Simulation summary

Formula	System	Functional	Remark	Result
H2 adsorbed on amorphous HfO2 with 6.7 F per nm²	coverage 0.84 per nm², intact	ωB97M-V//r2SCAN+rVV10	not checked against measurements; one small patch, and a learned potential made the glass; the surface is metastable, as it has a lower form	binding energy to the surface (negative if bound) -0.20 eV
Al(CH3)3 on the (321) surface of molybdenum precovered with 3.0 (CH3)3CN species per nm²	1.67 nm² cell	RPBE//rev-vdW-DF2	the same calculation in rev-vdW-DF2 missed its lab check on clean surfaces; it may split as it lands; the layer has a lower arrangement that the search missed; the search may have missed a lower arrangement of the layer	ΔE_ads (negative for stable adsorption) 0.56 eV
Ru(CH2CHCH2)2(cod) adsorbed on Ru(0001) precovered with 10.1 H per nm²	1.59 nm² cell, cod: 1,5-cyclooctadiene	rev-vdW-DF2	this method missed its lab check on clean surfaces; the search may have missed a lower arrangement of the layer	ΔE_ads (negative for stable adsorption) -1.26 eV
BH3 adsorbed at Ir(111) with 2.5 nm⁻² of pre-adsorbed Me-amd	1.61 nm² cell, Me-amd: N,N'-dimethylacetamidinate	r2SCAN+rVV10//rev-vdW-DF2	the same calculation in rev-vdW-DF2 missed its lab check on clean surfaces	ΔE_ads (negative for stable adsorption) -2.99 eV
cyclo[CH2CH2CH2CH2CH2CH2CH2CH2]* on Rh(100)	-	r2SCAN+rVV10//rev-vdW-DF2	the same calculation in rev-vdW-DF2 missed its lab check	ΔE_ads (negative for stable adsorption) -1.16 eV; formation energy (reference species: CH4(g), H2(g)) 5.03 eV